Calculated properties

We ran r2SCAN on Pt on Al's site in α-Al2O3 (R-3c) (net spin 1 μB at charge +2 and 0 μB at charge +1) (remark: one charge would lose its carrier to a band; such values missed their lab check) and found that its accepting-mode phonon energy ħΩ for charge state +2, along the +2/+1 configuration coordinate is 59 meV, its relaxation energy in charge state +1, from the equilibrium geometry of charge state +2 is 0.72 eV, its Huang–Rhys factor S for relaxation in charge state +1 from the geometry of charge state +2 is 8.2, its accepting-mode phonon energy ħΩ for charge state +1, along the +2/+1 configuration coordinate is 72 meV and its emission FWHM at 0 K for electron capture in charge state +2 is 0.63 eV.

When substitutional Pt adjacent to O at an interstitial site in Si (elemental silicon) (M_tot = 0 μ_B at q = 0, M_tot = 1 μ_B at q = -1) is calculated with HISS (remark: such values missed their lab check), the relaxation energy in charge state 0, from the equilibrium geometry of charge state -1 is 0.14 eV, the Huang–Rhys factor S for relaxation in charge state 0 from the geometry of charge state -1 is 6.8, the accepting-mode phonon energy ħΩ for charge state 0, along the 0/-1 configuration coordinate is 20 meV, the relaxation energy in charge state -1, from the equilibrium geometry of charge state 0 is 0.13 eV, the Huang–Rhys factor S for relaxation in charge state -1 from the geometry of charge state 0 is 6.8 and the accepting-mode phonon energy ħΩ for charge state -1, along the 0/-1 configuration coordinate is 19 meV.